{"compound": "BiCl6K3", "space_group": "Fm-3m, no. 225", "method": "DFT (LDA)", "remark": "doubtful", "electron effective mass m* [m_0]": 0.63}
{"compound": "Al2GaInS6", "space_group": "R3, no. 146", "system": "biaxially strained by +1.2% in the (11-20) plane", "method": "revPBE", "electron effective mass m* [m_0]": 0.16}
{"compound": "HfS2", "space_group": "Fd-3m, no. 227", "system": "biaxially strained by +1% in the (111) plane", "method": "DFT (PBE)", "electron effective mass m* [m_0]": 0.33}
{"compound": "HfO8Si2Zr", "space_group": "I-4, no. 82", "method": "DFT (PBEsol)", "remark": "doubtful", "electron effective mass m* [m_0]": 7.56}
{"compound": "GeHfO6Si", "space_group": "P2, no. 3", "method": "DFT (LDA)", "electron effective mass m* [m_0]": 0.65}
{"compound": "In4SSe3", "space_group": "Cm, no. 8", "method": "r2SCAN+rVV10", "electron effective mass m* [m_0]": 0.13}
{"compound": "Hg2Mg3S4Se", "space_group": "R3m", "system": "+1% biaxial strain in the (0001) plane", "method": "DFT (PBEsol)", "remark": "doubtful: the gap is so narrow that the bands may be inverted", "electron effective mass m* [m_0]": 0.08}
{"compound": "SnSi2O6", "space_group": "C2", "method": "SCAN", "electron effective mass m* [m_0]": 0.57}
{"compound": "Ge3Si3N8", "space_group": "P-6", "system": "+0.5% biaxial strain in the (0001) plane", "method": "DFT (PBEsol)", "electron effective mass m* [m_0]": 0.36}
{"compound": "O6SnSr2Ti", "space_group": "P4/mmm, no. 123", "method": "DFT (LDA)", "remark": "doubtful", "electron effective mass m* [m_0]": 1.65}
{"compound": "Sn4PbSTe4", "space_group": "R3m", "method": "DFT (r2SCAN)", "electron effective mass m* [m_0]": 0.16}
{"compound": "half-Heusler FeSbTa", "space_group": "F-43m, no. 216", "system": "biaxially strained by -1% in the (001) plane", "method": "GLLB-SC", "remark": "doubtful", "electron effective mass m* [m_0]": 0.35}
{"compound": "CaBi2SnO6", "space_group": "R-3", "method": "RPBE", "electron effective mass m* [m_0]": 0.59}
{"compound": "Al2Ga2P3As", "space_group": "Pm", "method": "DFT (PBE)", "remark": "doubtful", "electron effective mass m* [m_0]": 0.31}
{"compound": "GeSi3", "space_group": "Pmm2", "system": "at 1 GPa", "method": "DFT (LDA)", "remark": "doubtful", "electron effective mass m* [m_0]": 0.33}
{"compound": "CaMnS2", "space_group": "R3m", "method": "DFT (LDA)", "remark": "not the ground state; doubtful", "electron effective mass m* [m_0]": 3.37}
{"compound": "Sn2CO6", "space_group": "C222", "method": "PW91", "electron effective mass m* [m_0]": 0.41}
{"compound": "S4Se3Zn7", "space_group": "R3m, no. 160", "method": "DFT (PBEsol)", "electron effective mass m* [m_0]": 0.13}
{"compound": "AsGa4P3", "space_group": "I-42m, no. 121", "method": "DFT (r2SCAN)", "electron effective mass m* [m_0]": 0.36}
{"compound": "AgGaO4Zn2", "space_group": "P2/m, no. 10", "method": "DFT (PBEsol)", "electron effective mass m* [m_0]": 0.42}
{"compound": "GeSb4SnTe8", "system": "two-dimensional (2D) nanosheet, uniaxially strained by +2% along a shortest lattice vector, transverse dimensions unchanged", "method": "DFT (PBE)", "electron effective mass m* [m_0]": 0.11}
{"compound": "Sr2HfTiO6", "space_group": "Amm2", "method": "WC", "electron effective mass m* [m_0]": 1.74}
{"compound": "Zn2SnSiO6", "space_group": "R3", "system": "+2.4% biaxial strain in the (0001) plane", "method": "DFT (PBE)", "electron effective mass m* [m_0]": 0.23}
{"compound": "ScTlS2", "space_group": "P63/mmc", "system": "+1.8% shear strain between [0001] and [1-100]", "method": "DFT (r2SCAN)", "remark": "doubtful", "electron effective mass m* [m_0]": 1.40}